Simulation summary

Compound; Symmetry; Case; Method; Remark; Result
GdCo9Si2; I4_1/amd; -; PET-OMat-S (machine-learned potential); -; "elastic modulus C44 72.73 GPa; Poisson's ratio (Voigt–Reuss–Hill average) 0.295"
V2NbTa2C5; I4/mmm; -; optB88-vdW; doubtful: it includes the strain energy of another functional's geometry; formation energy -0.6 eV per atom
YSc2InN4; Cmmm; point defect Cd_In, 1 of 6 replaced; AM05; doubtful: it includes the strain energy of another functional's geometry; ΔE_sub 1.8 eV
In2Se3S2; Cm; -; r2SCAN+D4; doubtful: it includes the strain energy of another functional's geometry; formation energy -0.4 eV per atom
Cs2CaClI3; Immm; (100) face, 10.7 Å thin film; HSE06; -; CBM depth below vacuum 1.4 eV
Ni3Fe; P4/mmm; -; PBEsol; -; "a-axis length 2.460 Å; unit cell dimension c 6.998 Å; crystal density 9.094 g/cm^3; mean NN distance 2.460 Å; smallest interatomic separation 2.460 Å"
RuRh3; P63/mmc; -; rev-vdW-DF2; -; density of states within about 0.2 eV of the Fermi energy 1.408 states/eV per atom
HgZn2S3; -; (11-20) surface slab, thickness: approx. 8 Å, indexing: ordered cell, substitution: Te for outermost S; PBEsol+D3(BJ); -; ionization potential 5.6 eV
MgNi; P6_3/mmc; point defect V_Ni^{0}, Ni-rich case, periodic cell with 36 atoms; PBEsol; -; formation energy E_f 1.2 eV
CaScGa; P4/nmm; neutral Ca vacancy, 24-atom cell, from the pure elements; vdW-DF-cx; doubtful: it includes the strain energy of another functional's geometry; formation energy E_f 2.7 eV
Mn2Fe4Ni; R-3m; (10-11) face, 10.5 Å thin film; PBEsol; doubtful; "mean NN distance 2.387 Å; vertical distance between the film's topmost and bottommost nuclei 10.22 Å; smallest interatomic separation 2.345 Å"
ordered Mg0.125Zn0.875Se0.25Te0.75; Cm; boron replacing zinc (site 6 of 7), substituted fraction x = 1/14; PBEsol; doubtful: it relaxed to a cell whose proportions differ from the given one's by over 8%; ΔE_sub 3.3 eV
V4NiGa; Cmmm; -; MVS; -; theoretical electronic band gap 0.0 eV
PdHgRh2O6; Cmmm; -; r2SCAN+D3(BJ); -; density of states within about 0.4 eV of the Fermi energy 0.623 states/eV per atom
MoAl5; C2/c; point defect Co_Al (next to 9 Al and 3 Mo), 1 of 30 replaced; HSE06; -; "density of states within about 0.4 eV of the Fermi energy 0.147 states/eV per atom; electron spin polarization in an energy window around E_F -5.99 %; net spin magnetic moment per cell 1.708 μ_B; largest atomic spin magnetic moment 1.758 μ_B"
In3AsSSe2; Pmn2_1; (100) face, 8.2 Å thin film; HSE06; -; "mean NN distance 2.512 Å; vertical distance between the film's topmost and bottommost nuclei 8.226 Å; smallest interatomic separation 2.402 Å"